DFT results

With DFT-r2SCAN, we obtain for triclinic BiCa2Fe2KLa2O12Ti [P-1] a weighted surface energy of the Wulff shape of 0.39 J m-2, a relative area of the most exposed facet family in the Wulff construction of 74 %, a flatness of the minimum-surface-energy crystal shape of 5.1, an equilibrium crystal shape (ECS) elongation of 1.11, a sphericity of the Wulff shape of 0.58 and an energy of formation of a 5 nm nanocrystal of -2.654 eV per atom.
Calculations on ZnTaSi2N4 [P-6m2] with DFT-r2SCAN yield a weighted surface energy of the Wulff shape of 0.44 J m-2, a relative area of the most exposed facet family in the Wulff construction of 84 % and an equilibrium crystal shape (ECS) elongation of 1.
With DFT-r2SCAN, we obtain for tetragonal GeO6Ti2 [I4/m] a weighted surface energy of the Wulff shape of 0.70 J m-2, a relative area of the most exposed facet family in the Wulff construction of 73 %, a flatness of the minimum-surface-energy crystal shape of 1, an equilibrium crystal shape (ECS) elongation of 2.11, a sphericity of the Wulff shape of 0.81 and an energy of formation of a 5 nm nanocrystal of -2.703 eV per atom.
Calculations on orthorhombic barium yttrium oxide Ba3Y2O6 [Cmce] with DFT-r2SCAN yield a weighted surface energy of the Wulff shape of 0.69 J m-2, a relative area of the most exposed facet family in the Wulff construction of 65 %, a flatness of the minimum-surface-energy crystal shape of 1.05, an equilibrium crystal shape (ECS) elongation of 1.01, a sphericity of the Wulff shape of 0.87 and an energy of formation of a 5 nm nanocrystal of -3.129 eV per atom.
With r²SCAN+rVV10, we obtain for tetragonal CsHf6Si10Te2 [P-4m2] a weighted surface energy of the Wulff shape of 0.63 J m-2, a relative area of the most exposed facet family in the Wulff construction of 71 %, a flatness of the minimum-surface-energy crystal shape of 4.98, an equilibrium crystal shape (ECS) elongation of 1, a sphericity of the Wulff shape of 0.62 and an energy of formation of a 5 nm nanocrystal of -0.549 eV per atom.
With DFT-r2SCAN, we obtain for orthorhombic yttrium orthoaluminate [Pnma] a weighted surface energy of the Wulff shape of 1.70 J m-2, a relative area of the most exposed facet family in the Wulff construction of 52 %, a flatness of the minimum-surface-energy crystal shape of 1.02, an equilibrium crystal shape (ECS) elongation of 1.06, a sphericity of the Wulff shape of 0.94 and an energy of formation of a 5 nm nanocrystal of -3.500 eV per atom.
Calculations on monoclinic zinc nitride [C2/m] with DFT-r2SCAN yield a weighted surface energy of the Wulff shape of 0.68 J m-2, a relative area of the most exposed facet family in the Wulff construction of 39 %, a flatness of the minimum-surface-energy crystal shape of 1.18, an equilibrium crystal shape (ECS) elongation of 1.04, a sphericity of the Wulff shape of 0.84 and an energy of formation of a 5 nm nanocrystal of 0.083 eV per atom.
Calculations on Ge15Se2 [P-3m1] with r²SCAN+rVV10 yield a weighted surface energy of the Wulff shape of 0.42 J m-2, a relative area of the most exposed facet family in the Wulff construction of 73 %, a flatness of the minimum-surface-energy crystal shape of 5.13, an equilibrium crystal shape (ECS) elongation of 1, a sphericity of the Wulff shape of 0.61 and an energy of formation of a 5 nm nanocrystal of 0.097 eV per atom.
Calculations on orthorhombic niobium molybdenum telluride NbMoTe4 [Pmn2_1] with r²SCAN+D4 yield a weighted surface energy of the Wulff shape of 0.39 J m-2, a relative area of the most exposed facet family in the Wulff construction of 53 %, a flatness of the minimum-surface-energy crystal shape of 2.9, an equilibrium crystal shape (ECS) elongation of 1.03, a sphericity of the Wulff shape of 0.77 and an energy of formation of a 5 nm nanocrystal of -0.315 eV per atom.
Calculations on SrNbO3 [Cmcm] with DFT-r2SCAN yield a weighted surface energy of the Wulff shape of 1.03 J m-2, a relative area of the most exposed facet family in the Wulff construction of 34 %, a flatness of the minimum-surface-energy crystal shape of 1.33, an equilibrium crystal shape (ECS) elongation of 1.15, a sphericity of the Wulff shape of 0.88 and an energy of formation of a 5 nm nanocrystal of -2.929 eV per atom.
With DFT-r2SCAN, we obtain for tetragonal Ge6Hf2Nb4Sb5Te [P4mm] a weighted surface energy of the Wulff shape of 0.62 J m-2, a relative area of the most exposed facet family in the Wulff construction of 66 %, a flatness of the minimum-surface-energy crystal shape of 4.13, an equilibrium crystal shape (ECS) elongation of 1, a sphericity of the Wulff shape of 0.67 and an energy of formation of a 5 nm nanocrystal of -0.299 eV per atom.
With r²SCAN+rVV10, we obtain for trigonal Cs-Li-Bi compound CsLi2Bi [P-3m1] a weighted surface energy of the Wulff shape of 0.14 J m-2, a flatness of the minimum-surface-energy crystal shape of 3.68, an equilibrium crystal shape (ECS) elongation of 1 and an energy of formation of a 5 nm nanocrystal of -0.497 eV per atom.